First-principles data

* monoclinic Ga<sub>4</sub>Ba<sub>3</sub>Si<sub>2</sub> (C2/m, monoclinic), V<sub>Si</sub><sup>0</sup>, 27-atom simulation cell: r2SCAN+SOC density of states within about 0.4 eV of the Fermi level 0.499 states/eV per atom
* monoclinic Cu<sub>7</sub>Ag<sub>2</sub> (C2/m, monoclinic): MACE-MPA-0 (machine-learned potential) formation energy 0.06 eV per atom
* tetragonal Cr<sub>4</sub>Cd<sub>2</sub>SrBaO<sub>16</sub> (P-4m2, tetragonal): r²SCAN formation energy -2.05 eV per atom
* Hf2Ga2Al (Fdd2), (100) surface, 4.7 Å film: r²SCAN surface energy 1.74 J/m²
* monoclinic AuAgCaGeS<sub>2</sub>Se<sub>2</sub> (C2, monoclinic): PBEsol+D3(BJ) (remark: doubtful: it includes the strain energy of another functional's geometry) energy of mixing from CaAu2GeS2Se2 and CaAg2GeS2Se2 in the C2 structure 7.486 meV/atom
* orthorhombic GaZn<sub>2</sub>Ir<sub>3</sub> (Cmmm, orthorhombic), (010) facet, d<sub>slab</sub> = 12.7 Å: LDA (remark: doubtful: it includes the strain energy of another functional's geometry) surface energy 2.64 J/m²
* hexagonal Ga<sub>3</sub>Zn<sub>2</sub>Ca (P6/mmm, hexagonal): r2SCAN+SOC density of states within about 0.4 eV of the Fermi level 0.313 states/eV per atom
* monoclinic Co<sub>7</sub>V<sub>3</sub> (C2/m, monoclinic), (100) facet, d<sub>slab</sub> = 18.6 Å: MEAM (force field) surface energy 2.34 J/m²